Calculated properties

Within binary-encounter-Bethe (BEB) theory on G0W0 levels//ωB97X-D3(BJ), gaseous TaF5(AsH3) (name: (arsine)pentafluorotantalum) (remark: not checked against measurements) is found to have a Maxwellian-averaged ionization rate coefficient at an electron temperature of 2 eV of 7.5e-17 m³/s, a Maxwellian-averaged ionization rate coefficient at an electron temperature of 3 eV of 1e-15 m³/s, a Maxwellian-averaged ionization rate coefficient at an electron temperature of 5 eV of 9.9e-15 m³/s and a Maxwellian-averaged ionization rate coefficient at an electron temperature of 10 eV of 6.9e-14 m³/s. Within hybrid DFT (HSE06), a Ge-site vacancy close to the SiO2/Si0.25Ge0.75(001) interface with relaxed Si0.25Ge0.75 (3.3 angstroms inside the Si0.25Ge0.75 from interface 2, at a site with 3 Ge and 1 Si bonds) (remark: one site in one model; one charge is only metastable; a nearby site is lower; a lower state of another sort isn't counted; this method missed its lab check; includes rebonding) is found to have a vertical transition level relative to the valence band maximum of Si0.25Ge0.75, q = +1 → 0 of -0.03 eV, an energy gained by relaxing the defect in charge state 0 from the geometry of charge state +1 of 0.22 eV, a vertical transition level relative to the valence band maximum of Si0.25Ge0.75, q = 0 → +1 of -0.50 eV, an energy gained by relaxing the defect in charge state +1 from the geometry of charge state 0 of 0.25 eV and a ΔQ between the relaxed geometries of charge states +1 and 0 of 5.5 amu^½ Å.